Simulation summary

Nb5W3 in P4/mmm | r2SCAN meta-GGA | crystallographic density Dx 12.33 g/cc | decomposition energy (negative if stable) 15 meV per atom | cohesive energy of the solid 7.04 eV per atom | D(EF) 0.85 per eV per atom
Sm4O4Se3 in Amm2, (100) slab, against: Si | band alignment (HSE06, as a correction to r2SCAN+rVV10) (remark: a learned potential puts a cut that couldn't be used 0.13 J/m² lower; 4f levels left out) | ΔEc vs Si (HSE06) 1.21 eV | hole barrier height from Si (HSE06) -0.27 eV | HSE06 limiting injection barrier from Si -0.27 eV
TlAgZn2S4 in I-42m | r2SCAN meta-GGA | cell volume per atom 22.4 Å3/atom
monoclinic Y2MoO6, arsenic interstitial (As(i)) | r2SCAN, against HSE06's band edges | donor ionisation energy (EC − ED) 0.93 eV | energy separation between the deepest defect level and the nearest band edge 1.48 eV
Ag2PbGeS4 in Ama2, neutral sulfur vacancy (VS), S-rich | r2SCAN meta-GGA | E_f 1.41 eV
CuHg2BSe4 in I-4, zinc interstitial (Zn(i)) | a hydrogen-like model (on r2SCAN's band mass) (remark: a hydrogen-like estimate) | donor ionisation energy (EC − ED) 0.00 eV | energy separation between the deepest defect level and the nearest band edge 0.01 eV
TaAl in Cmmm, (111) slab | r2SCAN meta-GGA | γ_surf 2.05 J m-2
Ag24Mg7SnF48 in P-1 | r2SCAN meta-GGA | crystallographic density Dx 5.88 g/cc | decomposition energy (negative if stable) 33 meV per atom | cohesive energy of the solid 3.56 eV per atom | D(EF) 0.36 per eV per atom
K3GdBr6 in C2, (111) slab | r2SCAN+rVV10 | γ_surf 0.22 J m-2
AgRhO2 in P63/mmc | r2SCAN+U+rVV10 | bulk modulus B0 170 GPa
protactinium nitride (PaN) in Fm-3m | r2SCAN meta-GGA | magnetization M 0.00 μB per atom
weberite strontium pyroantimonate | DD-r2SCANH with spin-orbit coupling | computed band-gap energy 4.63 eV [experiment: band gap 4.0 eV (weberite)]
orthorhombic Gd2TiO5 | HSE06 hybrid DFT | formation energy per atom -3.52 eV per atom
ordered Mg0.25Cd0.75Te in Amm2 | r2SCAN meta-GGA | cell volume per atom 34.9 Å3/atom
CuGeAsSe in Pmn21 | r2SCAN meta-GGA | magnetization M 0.00 μB per atom
Mn3GaVSe8 in R3m | r2SCAN meta-GGA | magnetization M 0.00 μB per atom
InAl3As4 in P-43m | HSE06 hybrid DFT | computed band-gap energy 2.16 eV
Al2Si2O5(OH)4 in Cc | r2SCAN+D4 | crystallographic density Dx 2.65 g/cc | decomposition energy (negative if stable) 7 meV per atom [experiment: density 2.6 g/cm³ (nacrite)]
Ho3Te2 in Pnma | r2SCAN meta-GGA | r2SCAN-calculated hydrogen adsorption energy ΔE_H -1.291 eV
Co3Ru4 in R-3m | r2SCAN meta-GGA | bulk modulus B0 263 GPa
CdSe2O5 in C2/c | r2SCAN+rVV10 | single-particle level of the hole polaron measured from the VBM 1.36 eV | self-trapping energy EST of a hole 0.436 eV
Fe2VSe3 in Cmcm, (113) slab, slab: large | r2SCAN meta-GGA | r2SCAN-calculated hydrogen adsorption energy ΔE_H 0.03 eV
Pd2Pt5Zn in I4/mmm, (114) slab | r2SCAN meta-GGA (remark: on (114), S next to Pd and Pt, H to Pt) | adsorption energy ΔE_ads of H2S dissociated into neighboring fragments, calculated with r2SCAN -1.78 eV
disodium cyanamide (Na2CN2) in C2/m | r2SCAN+rVV10 | computed band-gap energy 3.83 eV